[HSE06 hybrid DFT] C2H5FeN2O2S (P21/c): calculated band gap E_g = 3.39 eV
[r²SCAN+rVV10] trigonal MgTi3S6 (P-3m1, trigonal): formation energy from the elements = -1.53 eV atom⁻¹
[HSE06 hybrid DFT] orthorhombic Ca4PNSe (Cmcm, orthorhombic): calculated direct gap E_g^dir = 1.97 eV, calculated fundamental gap including spin–orbit effects = 1.68 eV
[r2SCAN meta-GGA] orthorhombic CsK2NpO5 (Immm, orthorhombic): formation energy from the elements = -2.43 eV atom⁻¹
[r2SCAN meta-GGA] rhombohedral Zr3C2 (R-3m, rhombohedral): cell volume per atom = 15.7 Å3/atom
[r2SCAN meta-GGA] tetragonal K2Pa2O5F2 (I4/mmm, tetragonal): electron effective mass m* = 13.00 mₑ
[r2SCAN meta-GGA] rhombohedral FeCo3Si4 (R3, rhombohedral): largest on-site spin moment (sphere-integrated) = 0.98 Bohr magnetons
[r2SCAN meta-GGA] hexagonal SrPdCu (P-6m2, hexagonal): Sr 4d partial density of states at the Fermi level per eV per Sr atom = 0.31, Pd 4d partial density of states at the Fermi level per eV per Pd atom = 0.17, Cu 3d partial density of states at the Fermi level per eV per Cu atom = 0.12